First-principles data

We ran DFT-r2SCAN on BiNi2Te (Pbcm) and found that its interband imaginary permittivity ε″ at 3 eV is 14 and its interband imaginary permittivity ε″ at 5 eV is 7.1.
We ran DFT-r2SCAN on PtIr2Ti3 (P4/mmm) and found that its plasma frequency ωp is 4.58 eV, its RMS Fermi velocity is 4.12 ×10⁵ m/s, its ρλ is 10.6 ×10⁻¹⁶ Ω m², its ħω_p,min is 3.74 eV, its maximum plasma energy ħω_p is 4.95 eV and its resistivity–mean free path product along the best axis is 8.82 ×10⁻¹⁶ Ω m².
We ran DFT-r2SCAN on PbFCl-type lanthanum fluoride selenide and found that its K/G is 2.13, its compressional wave velocity is 4.75 km/s, its shear-wave speed cs is 2.55 km/s, its average sound speed v_avg is 2.85 km/s, its T_Debye is 309 K and its minimum lattice contribution to the thermal conductivity is 0.73 W m⁻¹ K⁻¹.
When In8AgMg2 (P4/mmm) is calculated with DFT-r2SCAN, the C11 is 61.7 GPa, the C12 is 35.7 GPa, the C13 is 40.9 GPa, the C33 is 58.8 GPa, the C44 is 4.1 GPa and the C66 is 9.5 GPa.
We ran DFT-r2SCAN on GaPt4Sc2Si (Amm2) and found that its mean atoms-in-molecules (AIM) basin volume for Sc is 10.2 Å³, its mean atoms-in-molecules (AIM) basin volume for Pt is 21.6 Å³, its mean atoms-in-molecules (AIM) basin volume for Ga is 12.1 Å³ and its mean atoms-in-molecules (AIM) basin volume for Si is 10.7 Å³.
When SrSb (P-62m) is calculated with r²SCAN+rVV10, the smallest antimony–antimony separation d_min is 2.89 Å and the nearest-neighbour Sr–Sb distance is 3.35 Å.
We ran DFT-r2SCAN on CsRhCdH6 (P312) and found that its n(Cs 5p) per atom summed over filled states is 6.0, its Cs 5p-band center vs. VBM (occupied states) is -8.07 eV, its n(Rh 4d) per atom summed over filled states is 8.4, its Rh 4d-band center vs. VBM (occupied states) is -1.58 eV, its n(Cd 4d) per atom summed over filled states is 10 and its Cd 4d-band center vs. VBM (occupied states) is -7.29 eV.
When CaSr5S6 (C2/m) is calculated with r²SCAN+rVV10, the me* (DOS) is 1.0 m₀, the NC (300 K) is 2.6e+19 cm^-3, the spacing of the two lowest CBs is 0.62 eV, the effective hole mass is 0.93 m₀, the hole DOS mass mdh is 2.0 m₀ and the 300 K effective density of valence-band states NV is 7e+19 cm^-3.
When V2ICl5 (P1) is calculated with r²SCAN+U+rVV10, the me* (6° from [001]) is 45 m₀.
We ran DFT-HSE06 on CrAlAsO6 (P-31c) and found that its largest sphere-integrated Cr moment magnitude is 1.87 μ_B.
When NiYGe2 (Cmcm) is calculated with DFT-r2SCAN, the electronic DOS at the Fermi energy is 0.40 per eV per atom.
When Bi4In3Ca (C2/m) is calculated with r²SCAN+rVV10, the bismuth 6p band centre (filled states only, Fermi level at zero) is -2.67 eV.
When Tl3K2CsF6 (C2/m) is calculated with r²SCAN shifted to the HSE06 gap, the direct absorption onset at α = 1 μm⁻¹ is 4.36 eV, the calculated absorption onset energy minus bandgap is 0.03 eV, the direct absorption onset at α = 10 μm⁻¹ is 4.84 eV, the optical absorption coefficient for vertical transitions at a wavelength of 589 nm is 0.00 per μm and the photovoltaic efficiency limit of a 0.5 μm film from direct optical transitions is 0.0 %.
We ran DFT-r2SCAN on Pt4Sr3As4 (Immm) and found that its (ρλ)_max (worst transport axis) is 52.3 ×10⁻¹⁶ Ω m².
When AmBaKO4 (I4mm) is calculated with DFT-r2SCAN, the magnetic moment per atom is 0.0 μB per atom.
We ran r²SCAN+rVV10 on H2BrI (Cm) and found that its volume is 25 A^3/atom.
When C7H5Cl2N3 (P-1) is calculated with r²SCAN+rVV10, the me* (DOS) is 8.6 m₀, the NC (300 K) is 6.3e+20 cm^-3, the spacing of the two lowest CBs is 0.01 eV, the effective hole mass is 4.4 m₀, the hole DOS mass mdh is 4.9 m₀ and the 300 K effective density of valence-band states NV is 2.8e+20 cm^-3.
When CeIr2P2 (P4/nmm) is calculated with DFT-r2SCAN, the DOS(EF) (with SOC) is 0.55 per eV per atom.
When SnGeS2 (Pmm2) is calculated with DFT-r2SCAN, the interband imaginary permittivity ε″ at 3 eV is 19 and the interband imaginary permittivity ε″ at 5 eV is 9.2.
We ran r²SCAN shifted to the HSE06 gap on AlBiSr3O6 (P2_1/c) and found that its direct absorption onset at α = 1 μm⁻¹ is 4.03 eV, its calculated absorption onset energy minus bandgap is 0.95 eV, its direct absorption onset at α = 10 μm⁻¹ is 4.26 eV, its optical absorption coefficient for vertical transitions at a wavelength of 589 nm is 0.00 per μm and its photovoltaic efficiency limit of a 0.5 μm film from direct optical transitions is 0.0 %.
When MgLaB12 (P4/mmm) is calculated with DFT-r2SCAN, the electronic DOS at the Fermi energy is 0.079 per eV per atom.
We ran DFT-r2SCAN on MnCsIO6 (P312) and found that its nearest-neighbour I–O distance is 1.89 Å, its nearest-neighbour Mn–O distance is 1.90 Å and its nearest-neighbour Cs–O distance is 3.05 Å.
When CsLi2S3H3 (P2_1/m) is calculated with DFT-r2SCAN, the electron effective mass perpendicular to the ab plane is 0.71 m₀, the electron effective mass along a is 0.78 m₀ and the electron effective mass along [010] is 0.97 m₀.
When BiCuTeO6 (P42nm) is calculated with r²SCAN+U, the electronic DOS at the Fermi energy is 0.16 per eV per atom.
When CuTl2GeBr5 (Cmc2_1) is calculated with r²SCAN+rVV10, the n(Tl 6s) per atom summed over filled states is 1.9, the Tl 6s-band center vs. VBM (occupied states) is -4.80 eV, the n(Tl 6p) per atom summed over filled states is 0.9, the n(Cu 3d) per atom summed over filled states is 9.9, the Cu 3d-band center vs. VBM (occupied states) is -0.81 eV and the n(Ge 4s) per atom summed over filled states is 2.0.
When Sc4AsPTe2 (P2/m) is calculated with DFT-r2SCAN, the electronic DOS at the Fermi energy is 0.46 per eV per atom.
We ran DFT-r2SCAN on Zn3Pt2Ni (P-3m1) and found that its DOS(EF) (with SOC) is 0.37 per eV per atom and its cohesive energy Ec including the spin-orbit interaction is 3.66 eV/atom.
When Zr2Ta (C2/m) is calculated with DFT-r2SCAN, the formation energy is 0.1 eV/atom.
We ran DFT-r2SCAN on cuspidine (Ca4Si2O7F2) and found that its band gap Eg neglecting spin-orbit coupling (r2SCAN) is 5.37 eV.
We ran DFT-r2SCAN on Ru5Zr4Ca (P4/mmm) and found that its formation energy is -0.5 eV/atom.
When Bi2Sn4Ba (C2/m) is calculated with r²SCAN+rVV10, the magnitude of e²qQ/h at the Bi site is 532 MHz and the frequency of the uppermost Bi NQR line is 81.5 MHz.
When AuPd2Sr4 (Cm) is calculated with DFT-r2SCAN, the (ρλ)_max (worst transport axis) is 59.7 ×10⁻¹⁶ Ω m².